Simulation summary

An In atom (neighbours O at 2.06, 2.12, 2.12, 2.13 and 2.21 Å; H at 2.14 Å; nearest metal Zn at 3.03 Å; 2.14 Å from the defect) at an O vacancy holding two H (charge +1; as two H on metals; the missing O was bonded to 2 In and 2 Zn; nearest metals In at 2.0 Å, In at 2.2 Å, Zn at 2.2 Å, Zn at 2.3 Å and Ga at 3.4 Å) in a-InGaZnO4 at a low density of 5.24 g/cm³ was studied in DFT (r2SCAN) (remark: a learned potential made the glass; this method's Ga and In couplings were 30 to 70% too small in two measured radicals; the isotropic part lacks core polarization; this form is never the stable one in HSE06), where its ¹¹⁵In isotropic hyperfine coupling constant equals -42.6 MHz, its principal ¹¹⁵In hyperfine coupling constant of least magnitude equals -41.4 MHz, its intermediate-magnitude principal value of the ¹¹⁵In hyperfine tensor equals -43.0 MHz and its A_max(¹¹⁵In) (hyperfine principal value of largest magnitude) equals -43.4 MHz.
An In atom (neighbours O at 2.08, 2.12, 2.14, 2.20, 2.30 and 2.35 Å; nearest metal In at 3.04 Å; 4.64 Å from the defect) at an O vacancy (charge +1; the missing O was bonded to 3 In; nearest metals In at 2.0 Å, In at 2.1 Å, In at 2.5 Å, In at 3.4 Å and In at 3.7 Å) in glassy In2O3 was studied in LAK on r²SCAN geometries (remark: not checked against measurements; a learned potential made the glass; the isotropic part lacks core polarization; this form is never the stable one in HSE06), where its ¹¹⁵In isotropic hyperfine coupling constant equals 22.0 MHz, its principal ¹¹⁵In hyperfine coupling constant of least magnitude equals 21.6 MHz, its intermediate-magnitude principal value of the ¹¹⁵In hyperfine tensor equals 21.8 MHz and its A_max(¹¹⁵In) (hyperfine principal value of largest magnitude) equals 22.5 MHz.
An In atom (neighbours O at 2.09, 2.12, 2.19 and 2.39 Å; nearest metal Zn at 2.77 Å; 1.88 Å from the defect) with the most spin in its sphere at an O vacancy (charge +1; the missing O was bonded to 2 In, 1 Ga and 1 Zn; nearest metals Zn at 1.6 Å, In at 1.9 Å, In at 2.4 Å, Ga at 2.6 Å and Ga at 3.7 Å) in In-Ga-Zn oxide (amorphous, 2:3:1 metal atomic ratio) was studied in HSE06 on r²SCAN geometries (remark: not checked against measurements; a learned potential made the glass; it may ionize in a larger cell; this method's Ga and In couplings were 30 to 70% too small in two measured radicals; the isotropic part lacks core polarization; this form is never the stable one in HSE06), where its ¹¹⁵In isotropic hyperfine coupling constant equals 5954 MHz, its principal ¹¹⁵In hyperfine coupling constant of least magnitude equals 5867 MHz, its intermediate-magnitude principal value of the ¹¹⁵In hyperfine tensor equals 5872 MHz and its A_max(¹¹⁵In) (hyperfine principal value of largest magnitude) equals 6123 MHz.
Within DFT (r2SCAN), an In atom (neighbours O at 2.03, 2.08, 2.11, 2.13 and 2.16 Å; nearest metal Ga at 2.85 Å; 4.74 Å from the defect) at an O vacancy holding one H (charge 0; as H on metal; the missing O was bonded to 1 In, 1 Ga and 1 Zn; nearest metals Ga at 1.7 Å, In at 1.8 Å, Zn at 2.1 Å, Ga at 3.5 Å and Zn at 3.6 Å) in In-Ga-Zn oxide (amorphous, 1:4:1 metal atomic ratio) (remark: not checked against measurements; a learned potential made the glass; it may ionize in a larger cell; this method's Ga and In couplings were 30 to 70% too small in two measured radicals; the isotropic part lacks core polarization; this form is never the stable one in HSE06) is found to have a ¹¹⁵In isotropic hyperfine coupling constant of 92.1 MHz, a principal ¹¹⁵In hyperfine coupling constant of least magnitude of 89.3 MHz, an intermediate-magnitude principal value of the ¹¹⁵In hyperfine tensor of 89.8 MHz and an A_max(¹¹⁵In) (hyperfine principal value of largest magnitude) of 97.2 MHz.
Within DFT (r2SCAN), an In atom (neighbours O at 2.21, 2.27, 2.27, 2.29, 2.30, 2.33 and 2.34 Å; nearest metal Zn at 2.93 Å; 4.65 Å from the defect) at an O vacancy (charge +1; the missing O was bonded to 1 In and 3 Zn; nearest metals In at 1.7 Å, Zn at 2.2 Å, Zn at 2.4 Å, Zn at 2.9 Å and Zn at 3.3 Å) in amorphous In-Zn oxide (In:Zn = 1:1) (remark: not checked against measurements; a learned potential made the glass; it may ionize in a larger cell; this method's Ga and In couplings were 30 to 70% too small in two measured radicals; the isotropic part lacks core polarization; this form is never the stable one in HSE06) is found to have a ¹¹⁵In isotropic hyperfine coupling constant of 72.1 MHz, a principal ¹¹⁵In hyperfine coupling constant of least magnitude of 71.2 MHz, an intermediate-magnitude principal value of the ¹¹⁵In hyperfine tensor of 71.5 MHz and an A_max(¹¹⁵In) (hyperfine principal value of largest magnitude) of 73.5 MHz.
Within HSE06 on r²SCAN geometries, an In atom (neighbours O at 2.08, 2.13, 2.14 and 2.15 Å; nearest metal Ga at 3.08 Å; 1.92 Å from the defect) at an O vacancy (charge +1; the missing O was bonded to 4 In; nearest metals In at 1.9 Å, In at 2.1 Å, In at 2.3 Å, In at 2.8 Å and Zn at 3.8 Å) in In-Ga-Zn oxide (amorphous, 3:1:1 metal atomic ratio) (remark: not checked against measurements; a learned potential made the glass; the structure isn't a minimum in HSE06; this method's Ga and In couplings were 30 to 70% too small in two measured radicals; the isotropic part lacks core polarization; this form is never the stable one in HSE06) is found to have a ¹¹⁵In isotropic hyperfine coupling constant of 953 MHz, a principal ¹¹⁵In hyperfine coupling constant of least magnitude of 912 MHz, an intermediate-magnitude principal value of the ¹¹⁵In hyperfine tensor of 914 MHz and an A_max(¹¹⁵In) (hyperfine principal value of largest magnitude) of 1034 MHz.
An In atom (neighbours O at 2.13, 2.14, 2.15, 2.16 and 2.18 Å; nearest metal Zn at 2.92 Å; 4.47 Å from the defect) at interstitial H (charge 0; as H on metal; nearest metals Zn at 1.8 Å, In at 2.0 Å, Zn at 2.8 Å, Zn at 2.9 Å and Zn at 3.0 Å) in indium zinc oxide (amorphous, 1 In per 5 Zn) was studied in HSE06 on r²SCAN geometries (remark: a learned potential made the glass; the structure isn't a minimum in HSE06; this method's Ga and In couplings were 30 to 70% too small in two measured radicals; the isotropic part lacks core polarization; this form is never the stable one in HSE06), where its ¹¹⁵In isotropic hyperfine coupling constant equals -18.4 MHz, its principal ¹¹⁵In hyperfine coupling constant of least magnitude equals -15.9 MHz, its intermediate-magnitude principal value of the ¹¹⁵In hyperfine tensor equals -19.5 MHz and its A_max(¹¹⁵In) (hyperfine principal value of largest magnitude) equals -19.7 MHz.
An In atom (neighbours O at 2.11, 2.15, 2.16, 2.24, 2.34 and 2.53 Å; nearest metal Ga at 3.14 Å; 2.52 Å from the defect) at interstitial H (charge 0; as H on metal; nearest metals Zn at 1.7 Å, In at 2.5 Å, Ga at 2.6 Å, In at 2.7 Å and In at 2.7 Å) in amorphous In-Ga-Zn oxide (In:Ga:Zn = 2:1:1) was studied in HSE06 on r²SCAN geometries (remark: a learned potential made the glass; this method's Ga and In couplings were 30 to 70% too small in two measured radicals; the isotropic part lacks core polarization; this form is never the stable one in HSE06), where its ¹¹⁵In isotropic hyperfine coupling constant equals -106 MHz, its principal ¹¹⁵In hyperfine coupling constant of least magnitude equals -102 MHz, its intermediate-magnitude principal value of the ¹¹⁵In hyperfine tensor equals -108 MHz and its A_max(¹¹⁵In) (hyperfine principal value of largest magnitude) equals -108 MHz.
An In atom (neighbours O at 2.10, 2.13, 2.15 and 2.17 Å; nearest metal Zn at 3.01 Å; 2.05 Å from the defect) with the most spin in its sphere at an O vacancy (charge +1; the missing O was bonded to 1 In and 3 Zn; nearest metals Zn at 1.8 Å, In at 2.0 Å, Zn at 2.5 Å, Zn at 2.8 Å and Zn at 3.7 Å) in amorphous In-Ga-Zn oxide (In:Ga:Zn = 5:1:6) was studied in DFT (r2SCAN) (remark: not checked against measurements; a learned potential made the glass; it may ionize in a larger cell; this method's Ga and In couplings were 30 to 70% too small in two measured radicals; the isotropic part lacks core polarization; this form is never the stable one in HSE06), where its ¹¹⁵In isotropic hyperfine coupling constant equals 2658 MHz, its principal ¹¹⁵In hyperfine coupling constant of least magnitude equals 2585 MHz, its intermediate-magnitude principal value of the ¹¹⁵In hyperfine tensor equals 2588 MHz and its A_max(¹¹⁵In) (hyperfine principal value of largest magnitude) equals 2801 MHz.
Within HSE06 on r²SCAN geometries, an In atom (neighbours O at 2.05, 2.12, 2.13, 2.14 and 2.20 Å; nearest metal In at 3.12 Å; 2.82 Å from the defect) at an O vacancy (charge +1; the missing O was bonded to 3 In; nearest metals In at 2.1 Å, In at 2.3 Å, In at 2.4 Å, In at 2.8 Å and Ga at 3.7 Å) in indium gallium oxide (amorphous, 3 In per 1 Ga) (remark: not checked against measurements; a learned potential made the glass; it may ionize in a larger cell; this method's Ga and In couplings were 30 to 70% too small in two measured radicals; the isotropic part lacks core polarization; this form is never the stable one in HSE06) is found to have a ¹¹⁵In isotropic hyperfine coupling constant of 177 MHz, a principal ¹¹⁵In hyperfine coupling constant of least magnitude of 173 MHz, an intermediate-magnitude principal value of the ¹¹⁵In hyperfine tensor of 174 MHz and an A_max(¹¹⁵In) (hyperfine principal value of largest magnitude) of 183 MHz.
Within LAK on r²SCAN geometries, an In atom (neighbours O at 2.08, 2.15, 2.16, 2.18 and 2.19 Å; nearest metal Zn at 3.16 Å; 5.02 Å from the defect) at an O vacancy (charge +1; the missing O was bonded to 2 In, 1 Ga and 1 Zn; nearest metals In at 2.1 Å, Zn at 2.3 Å, In at 2.6 Å, In at 3.2 Å and Ga at 3.2 Å) in In-Ga-Zn oxide (amorphous, 5:1:3 metal atomic ratio) (remark: not checked against measurements; a learned potential made the glass; it may ionize in a larger cell; the isotropic part lacks core polarization; this form is never the stable one in HSE06) is found to have a ¹¹⁵In isotropic hyperfine coupling constant of 128 MHz, a principal ¹¹⁵In hyperfine coupling constant of least magnitude of 127 MHz, an intermediate-magnitude principal value of the ¹¹⁵In hyperfine tensor of 128 MHz and an A_max(¹¹⁵In) (hyperfine principal value of largest magnitude) of 129 MHz.
Within DFT (r2SCAN), an In atom (neighbours O at 2.04, 2.11, 2.13, 2.16 and 2.21 Å; nearest metal Ga at 2.99 Å; 4.44 Å from the defect) at an O vacancy (charge +1; the missing O was bonded to 2 Ga and 1 Zn; nearest metals Ga at 1.6 Å, Ga at 2.0 Å, Zn at 2.3 Å, Zn at 3.5 Å and Ga at 3.6 Å) in amorphous In-Ga-Zn oxide (In:Ga:Zn = 1:1:2) (remark: not checked against measurements; a learned potential made the glass; this method's Ga and In couplings were 30 to 70% too small in two measured radicals; the isotropic part lacks core polarization; this form is never the stable one in HSE06) is found to have a ¹¹⁵In isotropic hyperfine coupling constant of 60.1 MHz, a principal ¹¹⁵In hyperfine coupling constant of least magnitude of 58.8 MHz, an intermediate-magnitude principal value of the ¹¹⁵In hyperfine tensor of 59.1 MHz and an A_max(¹¹⁵In) (hyperfine principal value of largest magnitude) of 62.6 MHz.
An In atom (neighbours O at 2.07, 2.11, 2.16, 2.20 and 2.46 Å; nearest metal In at 3.05 Å; 2.33 Å from the defect) at an O vacancy (charge +1; the missing O was bonded to 4 In; nearest metals In at 2.2 Å, In at 2.3 Å, In at 2.5 Å, In at 2.7 Å and Ga at 3.3 Å) in In-Ga-Zn oxide (amorphous, 4:1:1 metal atomic ratio) was studied in HSE06 on r²SCAN geometries (remark: not checked against measurements; a learned potential made the glass; it may ionize in a larger cell; this method's Ga and In couplings were 30 to 70% too small in two measured radicals; the isotropic part lacks core polarization; this form is never the stable one in HSE06), where its ¹¹⁵In isotropic hyperfine coupling constant equals 1404 MHz, its principal ¹¹⁵In hyperfine coupling constant of least magnitude equals 1366 MHz, its intermediate-magnitude principal value of the ¹¹⁵In hyperfine tensor equals 1367 MHz and its A_max(¹¹⁵In) (hyperfine principal value of largest magnitude) equals 1480 MHz.
An In atom (neighbours O at 2.07, 2.13, 2.14, 2.16 and 2.31 Å; nearest metal Zn at 3.04 Å; 4.37 Å from the defect) at an O vacancy (charge +1; the missing O was bonded to 3 Zn; nearest metals Zn at 1.7 Å, Zn at 1.8 Å, Zn at 2.1 Å, Zn at 2.9 Å and Zn at 3.2 Å) in indium zinc oxide (amorphous, 1 In per 2 Zn) was studied in LAK on r²SCAN geometries (remark: not checked against measurements; a learned potential made the glass; it may ionize in a larger cell; the isotropic part lacks core polarization; this form is never the stable one in HSE06), where its ¹¹⁵In isotropic hyperfine coupling constant equals 58.8 MHz, its principal ¹¹⁵In hyperfine coupling constant of least magnitude equals 57.7 MHz, its intermediate-magnitude principal value of the ¹¹⁵In hyperfine tensor equals 58.2 MHz and its A_max(¹¹⁵In) (hyperfine principal value of largest magnitude) equals 60.4 MHz.
An In atom (neighbours O at 2.16, 2.18, 2.18, 2.18 and 2.22 Å; nearest metal Zn at 3.05 Å; 1.96 Å from the defect) with the most spin in its sphere at an O vacancy (charge +1; the missing O was bonded to 2 In and 1 Zn; nearest metals In at 2.0 Å, In at 2.1 Å, Zn at 2.3 Å, Zn at 2.9 Å and Ga at 3.6 Å) in In-Ga-Zn oxide (amorphous, 2:1:2 metal atomic ratio) was studied in LAK on r²SCAN geometries (remark: not checked against measurements; a learned potential made the glass; it may ionize in a larger cell; the isotropic part lacks core polarization; this form is never the stable one in HSE06), where its ¹¹⁵In isotropic hyperfine coupling constant equals 1748 MHz, its principal ¹¹⁵In hyperfine coupling constant of least magnitude equals 1693 MHz, its intermediate-magnitude principal value of the ¹¹⁵In hyperfine tensor equals 1695 MHz and its A_max(¹¹⁵In) (hyperfine principal value of largest magnitude) equals 1854 MHz.
An In atom (neighbours O at 2.11, 2.11, 2.14, 2.17 and 2.19 Å; H at 2.40 Å; nearest metal In at 3.16 Å; 2.4 Å from the defect) at interstitial H (charge 0; as H on metal; nearest metals In at 2.4 Å, Zn at 2.7 Å, Zn at 2.8 Å, Zn at 3.0 Å and In at 3.1 Å) in In-Ga-Zn oxide (amorphous, 3:1:2 metal atomic ratio) was studied in DFT (r2SCAN) (remark: a learned potential made the glass; the structure isn't a minimum in HSE06; this method's Ga and In couplings were 30 to 70% too small in two measured radicals; the isotropic part lacks core polarization; this form is never the stable one in HSE06), where its ¹¹⁵In isotropic hyperfine coupling constant equals -208 MHz, its principal ¹¹⁵In hyperfine coupling constant of least magnitude equals -205 MHz, its intermediate-magnitude principal value of the ¹¹⁵In hyperfine tensor equals -208 MHz and its A_max(¹¹⁵In) (hyperfine principal value of largest magnitude) equals -211 MHz.